{"formula": "Y₂ZnAl", "sg": "Fm3̄m, no. 225", "case": "neutral aluminum vacancy, 32-atom supercell, referenced to the pure elements", "xc": "SG4", "remark": "doubtful: it includes the strain energy of another functional's geometry", "E_form [eV]": 1.89}
{"formula": "Ba2SrCa", "sg": "P4mm", "case": "neutral Ba-on-Sr antisite, 32-atom cell, from the pure elements", "xc": "DFT-LDA", "remark": "doubtful: it includes the strain energy of another functional's geometry", "E_form [eV]": -0.06}
{"formula": "PtNi5Al6", "sg": "Cmmm", "case": "neutral Ni vacancy (site 2 of 3), 36-atom cell, from the pure elements", "xc": "r2SCAN+rVV10", "E_form [eV]": 1.14}
{"formula": "Cs₂MgCrH₆", "sg": "P3̄m1, no. 164", "case": "neutral cesium self-interstitial, 30-atom supercell, referenced to the pure elements", "xc": "GGA-PBEsol", "remark": "doubtful: a label or description may not fit the structure that was computed", "E_form [eV]": 1.98}
{"formula": "SrMg₁₁Ni", "sg": "C2/m, no. 12", "case": "neutral magnesium vacancy (next to 12 Mg, 1 Ni and 1 Sr), 52-atom supercell, referenced to the pure elements", "xc": "DFT-LDA", "remark": "doubtful: it includes the strain energy of another functional's geometry", "E_form [eV]": 0.96}
{"formula": "Rh₇Co", "sg": "Fm3̄m, no. 225", "case": "neutral cobalt vacancy, 32-atom simulation cell, Rh-rich chemical potentials", "xc": "GGA-PBEsol", "remark": "not the ground state", "E_form [eV]": 1.88}
{"formula": "Ti₃GeN", "sg": "Cmcm, no. 63", "case": "neutral interstitial carbon, 30-atom supercell, referenced to the pure elements", "xc": "HSE", "remark": "doubtful: it includes the strain energy of another functional's geometry", "E_form [eV]": 1.66}
{"formula": "W₃Mo₁₃", "sg": "Amm2, no. 38", "case": "neutral molybdenum on the tungsten site (next to 7 Mo and 1 W), 32-atom simulation cell, Mo-rich chemical potentials", "xc": "r2SCAN+SOC", "remark": "doubtful: it includes the strain energy of another functional's geometry", "E_form [eV]": 0.01}
{"formula": "ZnHfN₂", "sg": "I4̄2d, no. 122", "case": "neutral zinc on the hafnium site, 32-atom supercell, referenced to the pure elements", "xc": "GGA-PBEsol", "remark": "doubtful", "E_form [eV]": 6.64}
{"formula": "Ba₃Ta₂TiO₉", "sg": "P3̄m1, no. 164", "case": "neutral tantalum vacancy, 45-atom supercell, referenced to the pure elements", "xc": "PET-MAD-S 1.6 (machine-learned potential)", "E_form [eV]": 0.14}
{"formula": "InGa₅P₄As₂", "sg": "Pm, no. 6", "case": "neutral gallium vacancy (site 3 of 5), 24-atom supercell, referenced to the pure elements", "xc": "AM05", "remark": "doubtful: it includes the strain energy of another functional's geometry", "E_form [eV]": 2.84}
{"formula": "wurtzite AlAs", "sg": "P63mc", "case": "neutral Al interstitial, 48-atom cell, As-rich", "xc": "PET-OMat-S+D3(BJ) (machine-learned potential)", "E_form [eV]": 3.42}